Q: What does transition-state theory on HSE06-D3(BJ)//r2SCAN+rVV10 with a ωB97M-V cluster correction give for the etch step (*Ge)2(*SiH)Ge• + NF3(g) → (*Ge)2(*SiH)GeF + NF2(g) (the dangling bond taking F from NF3) on Si0.5Ge0.5(100)-(2×1), with one H on each dimer atom (1.22 nm² cell) (remark: r2SCAN+rVV10 missed its lab check on barriers; one random arrangement of the alloy; semilocal DFT tends to lower or remove radicals' barriers)?
A: The log₁₀ of the barrier-crossing rate (s⁻¹ per free site) from the gas phase at 25 °C and 1 Torr is -2.4, the log₁₀ of the barrier-crossing rate (s⁻¹ per free site) from the gas phase at 250 °C and 1 Torr is 0.0, the log₁₀ of the barrier-crossing rate (s⁻¹ per free site) from the gas phase at 600 °C and 1 Torr is 1.6 and the log10 of the rate constant in s⁻¹ for reaction from the adsorbed state at 25 °C is 6.1.

Task: estimate the HSE06 result for a single As vacancy near where Al2O3 meets the Ga-terminated (001) face of GaAs (d = 1.7 Å into GaAs, measured from interface 1 (Al2O3 on the upper, cation-terminated (001) face of GaAs)) (remark: one site in one model; includes a wider rearrangement of the stack; this method missed its lab check).
Answer: trap energy E_T − E_V for the +1/-1 transition, with respect to the GaAs valence band 0.92 eV

Q: What does PBEsol on r2SCAN+rVV10 geometries give for (001)-oriented polar orthorhombic Hf0.5Zr0.5O2 (space group Pca2_1) between short-circuited titanium-terminated TiN(111) electrodes (8 cation planes thick, ordered alloy, rock-salt TiN strained to fit the film, single domain, polarization counted from cubic fluorite, with Si in place of all the outermost cations at its top interface, polarized away from the top interface) (remark: not checked against measurements; an interface reacted; the film became distorted at an interface)?
A: The E_⊥ in the film (normal to the film plane, negative if opposing P) is -6.5 MV/cm.

Q: What does r2SCAN give for an O vacancy–Cl complex in the interface region of SiO2 on Si(001), model no. 2 (0.8 angstroms inside the silicon from interface 1) (remark: one site in one model; the passivant doesn't stay bonded at the defect; the same calculation in HSE06 missed its lab check)?
A: The E_t − E_v (+1/-1), Si is 0.42 eV.

Q: What does r2SCAN+rVV10 give for Ir single atom on free-standing 1L h-BN with a four-atom vacancy cluster (one N plus three neighbours) terminated by 6 H, one per rim atom (at the saddle point for penetration through the sheet)?
A: The vertical distance from the sheet midplane is 1.39 Å and the net Bader charge of Ir is -0.06 e.

Q: What does rev-vdW-DF2 give for subsurface interstitial B under the W(110) surface (1.8 B atoms/nm², most stable site 2.15 to 4.3 Å deep)?
A: The vibrational wavenumber of B in the frozen host (lowest of its three modes) is 616 1/cm, the middle of three vibrational eigenfrequencies with only the B atom free to move is 632 1/cm and the vibrational wavenumber of B in the frozen host (highest of its three modes) is 993 1/cm.

Task: estimate the r2SCAN ΔSCF result for iridium replacing silicon (Ir_Si) in 4H-SiC (4H polytype, charge +1, on the Si site with 4 C at 1.88 to 1.89 Å, atom: C with 3 Si at 1.90 Å and 1 Ir at 1.98 Å, 2.0 Å from the defect) (remark: such values missed their lab check).
Answer: C 1s binding energy shift with respect to the corresponding site in the pristine bulk 0.96 eV, C 1s core-level binding energy shift relative to the average over C sites in the perfect crystal 0.94 eV, initial-state contribution to the C 1s core-level shift relative to the same site in the perfect crystal 1.32 eV and screening contribution to the C 1s binding-energy shift with respect to the corresponding site in the pristine crystal -0.36 eV

Task: estimate the r2SCAN result for Zn interstitial at the As core of the vacancy-type Frank partial in GaAs [F-43m, No. 216] (1/3⟨111⟩ partial dislocation, line along ⟨110⟩, fault in the (111) plane, core configuration of lowest energy found, periodic images of the defect 16.0 Å apart along the line) (remark: this method missed its lab check in Si).
Answer: segregation energy from the bulk (charge state +2) to the dislocation core (charge state 0), Fermi level at mid-gap, sign chosen so that positive means attraction 2.29 eV, dislocation binding energy of the defect with charge +2, positive if attractive 1.94 eV, dislocation binding energy of the defect with charge +1, positive if attractive 2.08 eV and dislocation binding energy of the defect with charge 0, positive if attractive 2.44 eV